Computed values

## monoclinic Ca$_6$S$_5$Se [C2/m], -1% uniaxial strain along [100]
r²SCAN results
remark: without LO-TO splitting
highest Γ-point phonon frequency: 278 cm⁻¹

## triclinic seleninyl fluoride [P1]
rVV10 results
lowest zone-center optical phonon frequency (negative if imaginary): 100.9 cm⁻¹

## tetragonal NaLaTiO$_4$ [P4/nmm]
WC results
remark: doubtful: it includes the strain energy of another functional's geometry
formation enthalpy: -3.0 eV atom⁻¹

## trigonal CdZn$_3$S$_3$Se [P3m1]
GGA-PBEsol results
single-crystal elastic constant C13: 44.57 GPa
single-crystal elastic constant C33: 129.1 GPa
single-crystal elastic constant C44: 22.97 GPa
VRH Poisson's ratio: 0.326
polycrystalline longitudinal sound velocity: 4.730 km/s
shear sound speed (polycrystalline): 2.401 km/s

## tetragonal LaPtGe [I4$_1$md]
vdW-DF-cx results
remark: doubtful: it includes the strain energy of another functional's geometry
formation enthalpy: -1.1 eV atom⁻¹

## triclinic MgBeSnPbP$_2$As$_2$ [P1]
HSE results
volume per atom: 24 Å3/atom

## orthorhombic WMoRuCo [Pmm2]
GGA-PBEsol results
formation enthalpy: 0.1 eV atom⁻¹

## cubic MgZrNi$_4$ [F$\bar{4}$3m]
vdW-DF-C09 results
formation enthalpy: -0.4 eV atom⁻¹

## PtRuTiHfSb₂ [Cc]
GGA-PBEsol results
volume per atom: 20 Å3/atom

## SrPdP [I41md], -1% uniaxial strain along [100]
MACE-MPA-0 (machine-learned potential) results
remark: without LO-TO splitting
highest Γ-point phonon frequency: 250 cm⁻¹

## hexagonal La$_2$ZnAgGe$_2$ [P$\bar{6}$m2]
vdW-DF-cx results
calculated bandgap energy: 0.0 eV

## Y2ZnAl [P4/mmm]
GGA-PBEsol results
volume per atom: 22 Å3/atom